Co5Cu in P-6m2, No. 187 by r²SCAN → cell parameter a 2.473 angstrom, c-axis length 12.27 angstrom, mass density 9.157 g/cm^3, average nearest-neighbour interatomic distance 2.449 angstrom, minimum atomic pair distance r_min 2.438 angstrom
Li2YBiTe4 in P2/m, No. 10, substitutional Sn impurity at the Bi site (SnBi), substitution level 1/4 by r²SCAN → cell parameter a 7.519 angstrom, b-axis length 4.361 angstrom, c-axis length 7.595 angstrom, average distance from the dopant site to its 6 nearest neighbors 3.086 angstrom, relative change in mean atomic volume -0.888 %